Within PBEsol ΔSCF on r²SCAN+rVV10 geometries, a Si atom (in ClH2Si; bonded to 2 H and Cl, and to Si of the surface) of reacted SiH2Cl2 (split into ClH2Si (on Si) and Cl (on Si)) on pristine p(2×2)-reconstructed Si(100) with buckled dimers (surface coverage 0.85 nm⁻²) (remark: its lab check passed, but had no case like this; other products may be lower) is found to have a binding energy Eb of the silicon 2p3/2 level with respect to the vacuum level of the surface without adsorbates (calibrated to one measured line) of 105.91 eV and a ΔEB(Si 2p3/2) relative to the substrate line of 1.57 eV.
A Si atom (in a molecule with no bond to the surface; bonded to 3 H and N) of intact adsorbed SiH3(NiPr2) on (101) face of alpha-cristobalite SiO2 carrying 4.9 hydroxyls per square nanometre as single silanols (surface coverage 0.61 nm⁻²) was studied in r²SCAN ΔSCF on r²SCAN+rVV10 geometries (remark: its lab check passed, but had no case like this), where its binding energy Eb of the silicon 2p3/2 level with respect to the vacuum level of the surface without adsorbates (calibrated to one measured line) equals 106.74 eV, its ΔEB(Si 2p3/2) relative to the substrate line equals -1.90 eV, its Si 2p3/2 CLS in the initial-state approximation, relative to the substrate peak equals -1.59 eV and its screening component of the substrate-referenced silicon 2p3/2 binding-energy shift equals -0.31 eV.
A surface Si atom (bonded to 3 N, and to N of the adsorbate; 1.4 Å below the adsorbate-free surface's top heavy atom) beside intact adsorbed BuNH2 on amorphous Si3N4 bearing 4.3 NH2 groups and 4.3 NH groups per square nanometer (surface coverage 0.86 nm⁻²) was studied in HSE06 ΔSCF on r²SCAN+rVV10 geometries (remark: its lab check passed, but had no case like this; one small patch, and a learned potential made the glass; the surface is metastable, as it has a lower form; a bond of the surface opens), where its binding energy Eb of the silicon 2p3/2 level with respect to the vacuum level of the surface without adsorbates (calibrated to one measured line) equals 106.43 eV and its ΔEB(Si 2p3/2) relative to the substrate line equals 1.16 eV.
Within r²SCAN ΔSCF on r²SCAN+rVV10 geometries, a surface Si atom (bonded to 3 Co and 3 Si, and to O of the adsorbate; 0.1 Å below the adsorbate-free surface's top heavy atom) beside intact adsorbed HCOOH on bare CoSi2(111), ending in a Si-Co-Si trilayer (coverage 0.91 per nm²) (remark: its lab check passed, but had no case like this; at best metastable, as a reacted form is lower) is found to have a Si 2p3/2 core-level binding energy (CLBE, Fermi-level reference, aligned to one measured peak) of 99.71 eV, a ΔEB(Si 2p3/2) relative to the substrate line of 0.33 eV, a Si 2p3/2 CLS in the initial-state approximation, relative to the substrate peak of 0.33 eV and a screening component of the substrate-referenced silicon 2p3/2 binding-energy shift of 0.00 eV.
Within PBEsol ΔSCF on r²SCAN+rVV10 geometries, a Si atom (in Cl3Si; bonded to 3 Cl, and to N of the surface) of reacted SiCl4 (split into Cl3Si (on Al and N) and Cl (on Al)) on bare AlN(10-10) surface (surface coverage 1.08 nm⁻²) (remark: its lab check passed, but had no case like this; other products may be lower) is found to have a binding energy Eb of the silicon 2p3/2 level with respect to the vacuum level of the surface without adsorbates (calibrated to one measured line) of 108.09 eV.
A Si atom (in C4H13NSi2; bonded to N and 3 C) of reacted SiMe3(NHSiMe3) (split into C4H13NSi2 (on Rh) and 2 × CH3 (on Rh)) on bare Rh(111) (coverage 1.01 per nm²) was studied in PBEsol ΔSCF on r²SCAN+rVV10 geometries (remark: its lab check passed, but had no case like this; other products may be lower; the hole is probably overscreened in this small cell), where its Si 2p3/2 core-level binding energy (CLBE, Fermi-level reference, aligned to one measured peak) equals 100.82 eV.
Within HSE06 ΔSCF on r²SCAN+rVV10 geometries, a Si atom (bonded to N and 3 C) of gaseous (diethylamino)trimethylsilane (SiMe3(NEt2)) (isolated, in vacuum) is found to have a Si 2p3/2 binding energy (referenced to the vacuum level, calibrated to one measured line) of 105.78 eV and a Si 2p3/2 XPS peak shift in binding energy, referenced to Si with 4 bonded H neighbours in SiH4 vapour of -1.32 eV.
A surface Si atom (bonded to 4 Ni and Si, and to O of the adsorbate; 0.1 Å above the adsorbate-free surface's top heavy atom; one of 2 alike) beside reacted EtCOOH (split into C3H5O (on Ni and Si) and OH (on Si)) on clean (010)-oriented NiSi surface (Pnma convention, b shorter than a and c) (surface coverage 0.89 nm⁻²) was studied in r²SCAN ΔSCF on r²SCAN+rVV10 geometries (remark: its lab check passed, but had no case like this; the thin slab distorts; the surface is metastable, as it has a lower form; other products may be lower), where its Si 2p3/2 core-level binding energy (CLBE, Fermi-level reference, aligned to one measured peak) equals 99.73 eV, its ΔEB(Si 2p3/2) relative to the substrate line equals 0.16 eV, its Si 2p3/2 CLS in the initial-state approximation, relative to the substrate peak equals -0.10 eV and its screening component of the substrate-referenced silicon 2p3/2 binding-energy shift equals 0.26 eV.
A Si atom (bonded to 2 F, and to 2 Ir of the surface) of intact adsorbed SiF2 on pristine iridium (111) substrate (surface coverage 0.98 nm⁻²) was studied in r²SCAN ΔSCF on r²SCAN+rVV10 geometries (remark: its lab check passed, but had no case like this), where its Si 2p3/2 core-level binding energy (CLBE, Fermi-level reference, aligned to one measured peak) equals 100.60 eV.
A surface Si atom (bonded to Si and 4 Ti, and to Si of the adsorbate; 0.2 Å above the adsorbate-free surface's top heavy atom) beside intact adsorbed SiH2(NEt2)2 on bare TiSi2 (001) substrate (C54 phase) (surface coverage 0.64 nm⁻²) was studied in PBEsol ΔSCF on r²SCAN+rVV10 geometries (remark: its lab check passed, but had no case like this; the thin slab distorts; the surface is metastable, as it has a lower form; partly dissociated, with a bond stretched by over 18%), where its Si 2p3/2 core-level binding energy (CLBE, Fermi-level reference, aligned to one measured peak) equals 99.35 eV and its ΔEB(Si 2p3/2) relative to the substrate line equals 0.19 eV.
Within PBEsol ΔSCF on r²SCAN+rVV10 geometries, a surface Si atom (bonded to 2 Si and Ge, and to O of the adsorbate; 1.3 Å below the adsorbate-free surface's top heavy atom) beside reacted RuO4 (split into O3Ru (on Ge and Si) and O (on Si)) on Si0.5Ge0.5(100)-(2×1), with one H on each dimer atom (coverage 0.82 per nm²) (remark: its lab check passed, but had no case like this; one random arrangement of the alloy; other products may be lower) is found to have a binding energy Eb of the silicon 2p3/2 level with respect to the vacuum level of the surface without adsorbates (calibrated to one measured line) of 104.81 eV and a ΔEB(Si 2p3/2) relative to the substrate line of 0.72 eV.
Within r²SCAN ΔSCF on r²SCAN+rVV10 geometries, a Si atom (bonded to 4 F, and to 2 O of the surface) of intact adsorbed SiF4 on bare amorphous InGaZnO4 substrate (surface coverage 0.86 nm⁻²) (remark: its lab check passed, but had no case like this; one small patch, and a learned potential made the glass) is found to have a binding energy Eb of the silicon 2p3/2 level with respect to the vacuum level of the surface without adsorbates (calibrated to one measured line) of 109.32 eV.